formula & system & theory & result \\
\hline
trigonal yttrium oxyfluoride & Fe$_\text{Y}$ center & DFT (r2SCAN) & d$_{min}$(Fe–O), q = +3 1.64 Å; off-center distance of the Fe dopant, charge state +3 0.72 Å; d$_{min}$(Fe–O), q = +2 1.71 Å; off-center distance of the Fe dopant, charge state +2 0.71 Å; d$_{min}$(Fe–O), q = +1 1.78 Å; off-center distance of the Fe dopant, charge state +1 0.63 Å \\
ferroelectric orthorhombic zirconium dioxide & Fe$_\text{i}$ center & hybrid DFT (HSE06) & d$_{min}$(Fe–O), q = +4 1.81 Å; d$_{min}$(Fe–O), q = +3 1.92 Å; d$_{min}$(Fe–O), q = +2 1.88 Å; d$_{min}$(Fe–O), q = +1 1.93 Å; d$_{min}$(Fe–O), q = 0 1.91 Å; d$_{min}$(Fe–O), q = -1 1.96 Å \\